| compound | space group | functional | result |
|---|---|---|---|
| Fe$_{2}$F$_{5}$·2H$_{2}$O | #15 | r²SCAN+U | m* of holes at 22° from the normal to (001) 18 m_0 |
| Ba$_{2}$N$_{2}$O$_{11}$Ti$_{6}$ | #12 | DFT (r2SCAN) | m* of holes at 6° from the normal to (001) 1.3 m_0; hole effective mass along the b axis 1.4 m_0; hole effective mass at 6° from the a axis 6.8 m_0 |
| Nd$_{2}$GeO$_{5}$ | P2$_{1}$/c | DFT (r2SCAN) | effective mass of holes at 7° to the c-axis 3.4 m_0; hole effective mass along the b axis 7.6 m_0; effective mass of holes at 7° to the bc-plane normal 36 m_0 |
| Be$_{2}$F$_{8}$SrTl$_{2}$ | #5 | r²SCAN+rVV10 | a-axis hole effective mass 2.9 m_0; hole effective mass along the b axis 3.8 m_0; effective mass of holes along c* 10 m_0 |
| C$_{11}$H$_{16}$N$_{2}$O$_{5}$S | #2 | r²SCAN+rVV10 | hole effective mass at 2° from the a axis 7.2 m_0 |
| Rb2YNpS4 | P2/m | r²SCAN+rVV10 | hole effective mass at 4° from the a axis 3.9 m_0; hole effective mass along the b axis 12 m_0; m* of holes at 4° from the normal to (001) 30 m_0 |
| AcHLiP | #129 | DFT (r2SCAN) | hole effective mass m$_{h}$* in the (001) plane 2.4 m_0; m$_{h}$* along c 0.44 m_0 |
| Cl$_{6}$KScTl$_{2}$ | #148 | r²SCAN+rVV10 | hole effective mass m$_{h}$* in the (001) plane 3.7 m_0; m$_{h}$* along c 3.5 m_0 |
| CrO$_{6}$PaRu | #163 | r²SCAN+U | hole effective mass m$_{h}$* in the (001) plane 3.3 m_0; m$_{h}$* along c 1.9 m_0 |
| CaAgBiS3 | P21/m | DFT (r2SCAN) | hole effective mass along the b axis 0.50 m_0; hole effective mass at 3° from the a axis 11 m_0 |
| C$_{20}$H$_{8}$Cl$_{2}$N$_{4}$O$_{4}$ | #14 | r²SCAN+rVV10 | hole effective mass along the b axis 9.4 m_0; effective mass of holes at 14° to the bc-plane normal 14 m_0; effective mass of holes at 14° to the c-axis 14 m_0 |
| B2O3 | C2/m | r²SCAN+rVV10 | hole effective mass along the b axis 0.61 m_0 |
| Tl4S3 | P21/c | r²SCAN+rVV10 | hole effective mass along the b axis 0.69 m_0; hole eff. mass (11° from [10$\bar{1}$]) 0.92 m_0; hole eff. mass (13° from [101]) 2.2 m_0 |
| MgNa$_{2}$O$_{4}$Si | #33 | DFT (r2SCAN) | m$_{h}$* along c 6.8 m_0; hole effective mass along the b axis 12 m_0 |
| C$_{3}$H$_{7}$N$_{2}$NaO$_{5}$ | #19 | r²SCAN+rVV10 | hole effective mass along the b axis 2.4 m_0; a-axis hole effective mass 2.6 m_0 |
| AcCsF$_{6}$H$_{2}$ | #15 | DFT (r2SCAN) | effective mass of holes at 2° to the c-axis 15 m_0; effective mass of holes at 2° to the bc-plane normal 22 m_0; hole effective mass along the b axis 28 m_0 |
| Ca$_{3}$MnNiO$_{6}$ | #167 | r²SCAN+U | hole effective mass m$_{h}$* in the (001) plane 5.1 m_0; m$_{h}$* along c 3.3 m_0 |
| C$_{30}$H$_{36}$N$_{2}$O$_{2}$ | #2 | r²SCAN+rVV10 | hole effective mass along the b axis 2.9 m_0; hole effective mass at 2° from the a axis 4.2 m_0 |
| Rb2CuCoF6 | Cmmm | r²SCAN+U | hole effective mass along the b axis 4.9 m_0; m$_{h}$* along c 5.5 m_0; a-axis hole effective mass 38 m_0 |
| AgCl$_{8}$Co$_{2}$Rb$_{3}$ | #164 | r²SCAN+U+rVV10 | hole effective mass m$_{h}$* in the (001) plane 2.1 m_0 |
| Cr$_{3}$Mn$_{3}$O$_{8}$ | #12 | r²SCAN+U | m* of holes at 21° from the normal to (001) 1.0 m_0; hole effective mass along the b axis 2.7 m_0; [10$\bar{1}$] hole mass 33 m_0 |
| CuF$_{6}$NiRh | #102 | r²SCAN+U | hole effective mass m$_{h}$* in the (001) plane 5.0 m_0 |
| BiCuO3 | Pnma | DFT (r2SCAN) | hole effective mass along the b axis 2.9 m_0; m$_{h}$* along c 3.1 m_0; a-axis hole effective mass 3.4 m_0 |
| Ba3Si6O9N4 | P3 | DFT (r2SCAN) | hole effective mass m$_{h}$* in the (001) plane 5.1 m_0; m$_{h}$* along c 15 m_0 |
| ordered In$_{0.5}$Al$_{0.5}$S | #12 | r²SCAN+rVV10 | m* of holes at 2° from the normal to (001) 0.51 m_0; hole effective mass at 2° from the a axis 1.1 m_0; hole effective mass along the b axis 4.8 m_0 |
| Cs$_{2}$F$_{5}$OV | #107 | DFT (r2SCAN) | hole effective mass m$_{h}$* in the (001) plane 14 m_0 |
| Cu$_{2}$O$_{5}$Tm$_{2}$ | #33 | DFT (r2SCAN) | m$_{h}$* along c 9.5 m_0; a-axis hole effective mass 11 m_0; hole effective mass along the b axis 18 m_0 |
| Cs2PbI4 | C2/m | r²SCAN+rVV10 | hole effective mass along the b axis 0.86 m_0; a-axis hole effective mass 1.1 m_0; effective mass of holes along c* 21 m_0 |
| CTA (AsCsO$_{5}$Ti) | - | DFT (r2SCAN) | m$_{h}$* along c 2.6 m_0; hole effective mass along the b axis 5.2 m_0; a-axis hole effective mass 8.6 m_0 |
| LuNbO$_{6}$Sr$_{2}$ | #14 | DFT (r2SCAN) | hole effective mass along the b axis 2.4 m_0; effective mass of holes at 12° to the c-axis 2.4 m_0; effective mass of holes at 12° to the bc-plane normal 3.4 m_0 |
| GdLuS3 | Cmcm | DFT (r2SCAN) | m$_{h}$* along c 0.35 m_0; hole effective mass along the b axis 1.4 m_0; a-axis hole effective mass 1.6 m_0 |
| AuLiPbSe$_{2}$ | #13 | r²SCAN+rVV10 | hole eff. mass (4° from [10$\bar{1}$]) 0.28 m_0; hole effective mass along the b axis 0.66 m_0; hole eff. mass (2° from [101]) 0.74 m_0 |